First-principles data

DFT-r2SCAN run on VCu3Te3Se [R3m, No. 160] finished: mn* parallel to the (001) plane = 2.2 m_0, electron effective mass along the c axis = 2.2 m_0
DFT-r2SCAN run on Zr3AlC [Pm-3m] finished: volume per atom = 18.4 A^3/atom
r²SCAN+rVV10 run on ordered Cs0.5K1.5S [P-4m2, No. 115] finished: formation energy = -1.24 eV/atom
DFT-r2SCAN run on ZnAu2AgMg [P2_1/m, No. 11] finished: principal EFG component Vzz at the Zn site = -1.98 ×10²¹ V/m², Zn-site field-gradient asymmetry parameter = 0.27, abs(CQ) for Zn = 5.85 MHz, position of the highest-frequency peak in the zinc NQR spectrum = 1.73 MHz
DFT-r2SCAN run on Rh2CoW [Amm2, No. 38] finished: DOS(EF) = 0.48 per eV per atom
r²SCAN+rVV10 run on CPO2NF2 [I-4, No. 82] finished: N 2p orbital occupancy per atom = 4.1, N 2p-band center vs. VBM (occupied states) = -3.54 eV, F 2p orbital occupancy per atom = 5.5, F 2p-band center vs. VBM (occupied states) = -4.93 eV
r²SCAN+rVV10 run on Sr2Au3ZnSb4 [P-4m2] finished: Im ε_inter at ħω = 3 eV = 14, Im ε_inter at ħω = 5 eV = 6.4
DFT-HSE06 run on potassium tetrafluoroargentate (KAgF4) [I4/mcm, No. 140] finished: calculated bandgap energy = 3.86 eV
r²SCAN+rVV10 run on C14H26CdN2O12 [P-1, No. 2] finished: electron DOS mass mde = 7.5 m_0, effective conduction band density of states (300 K) = 5.2e+20 cm^-3, splitting between the lowest and second-lowest conduction bands = 0.64 eV, effective mass of a hole (m*h) = 19 m_0, hole DOS effective mass = 15 m_0, effective valence band density of states (300 K) = 1.4e+21 cm^-3
r²SCAN+rVV10 run on NpLi2Cs2S4 [C2/m, No. 12] finished: formation energy = -1.70 eV/atom
DFT-r2SCAN run on MoCrAs2 [Imm2] finished: abs(CQ) for Cr = 4.05 MHz, position of the highest-frequency peak in the chromium NQR spectrum = 2.24 MHz
DFT-r2SCAN run on Al3Ga2Mg2 [C2/m, No. 12] finished: orbital-resolved DOS at EF for Ga 4s (eV⁻¹ per Ga atom) = 0.042, orbital-resolved DOS at EF for Ga 4p (eV⁻¹ per Ga atom) = 0.27, orbital-resolved DOS at EF for Al 3p (eV⁻¹ per Al atom) = 0.25
DFT-r2SCAN run on ScAg2LuO4 [P-3m1, No. 164] finished: average Bader charge of Ag = 0.51 e, average Bader charge of Lu = 2.17 e, average Bader charge of Sc = 2.11 e, average Bader charge of O = -1.32 e
DFT-r2SCAN run on Zn9PtPd2 [P-1, No. 2] finished: calculated bandgap energy = 0.00 eV
r²SCAN+rVV10 run on C3H5N [Pnma, No. 62] finished: C 2p orbital occupancy per atom = 2.9, C 2p-band center vs. VBM (occupied states) = -2.95 eV, H 1s orbital occupancy per atom = 0.7, H 1s-band center vs. VBM (occupied states) = -3.47 eV, N 2p orbital occupancy per atom = 3.5, N 2p-band center vs. VBM (occupied states) = -1.18 eV
DFT-r2SCAN run on PtMg3Y3Si2 [P-62m, No. 189] finished: unscreened free-electron (Drude) plasma energy = 2.46 eV, smallest principal value of unscreened ħω_p = 1.84 eV, lowest plasmon energy = 14.25 eV, solar absorptivity of the opaque material = 49 %, luminous transmittance of a 10 nm thick film = 28 %, spectral extent of optical hyperbolicity = 0.00 eV
r²SCAN+rVV10 run on PaInNa2Te4 [P2/m, No. 10] finished: principal EFG component Vzz at the In site = 2.68 ×10²¹ V/m², In-site field-gradient asymmetry parameter = 0.09, abs(CQ) for In = 50.1 MHz, position of the highest-frequency peak in the indium NQR spectrum = 8.34 MHz
r²SCAN shifted to the HSE06 gap run on Rb3ErP2O8 [P-3m1, No. 164] (remark: 4f levels left out) finished: E_onset (direct absorption, α = 1/μm) = 7.38 eV, calculated optical absorption onset relative to Eg = 0.83 eV, E_onset (direct absorption, α = 10/μm) = 7.83 eV, 589 nm absorption coefficient due to k-conserving transitions = 0.00 per μm, ideal solar conversion efficiency of a 0.5 micron thick PV cell without phonon-assisted absorption = 0.0 %
r²SCAN+rVV10 run on C13H20BrNO2 [P-1, No. 2] finished: formation energy = -0.21 eV/atom
DFT-r2SCAN run on NASICON-type PbTi4P6O24 finished: average electron effective mass = 18.00 m_0
DFT-r2SCAN run on Hf5Co3 [P63/mcm] finished: nearest-neighbour Hf–Co distance = 2.65 Å
DFT-r2SCAN run on NpAgO4 [P2_1/c, No. 14] finished: total magnetic moment per atom = 0.00 μ_B/atom
DFT-r2SCAN run on Zn2Rh3Ge [P-3m1, No. 164] finished: unscreened free-electron (Drude) plasma energy = 4.50 eV, smallest principal value of unscreened ħω_p = 3.27 eV, lowest plasmon energy = 19.28 eV, solar absorptivity of the opaque material = 46 %, luminous transmittance of a 10 nm thick film = 24 %, spectral extent of optical hyperbolicity = 0.00 eV
DFT-r2SCAN run on FeWTa2 [P4/mmm, No. 123] finished: principal EFG component Vzz at the Ta site = 3.98 ×10²¹ V/m², Ta-site field-gradient asymmetry parameter = 0.00, abs(CQ) for Ta = 305 MHz, position of the highest-frequency peak in the tantalum NQR spectrum = 65.3 MHz, principal EFG component Vzz at the W site = 10.1 ×10²¹ V/m², W-site field-gradient asymmetry parameter = 0.00